Compound  Functional  Remark  Reaction barrier referenced to the separately adsorbed reactants [eV]
reaction RuCp2* + H* → Ru(Cp)* + CpH* on Ru(0001)  rev-vdW-DF2  this method missed its lab check; the path may rise further; only an estimate, as no saddle converged  0.99
the reaction Mo(CH2CHCH2)4* + O* → Mo(CH2CHCH2)3* + CH2CH(CH2)O* on Mo(110)  optB88-vdW//rev-vdW-DF2  the same calculation in rev-vdW-DF2 missed its lab check; only an estimate, as no saddle converged  2.21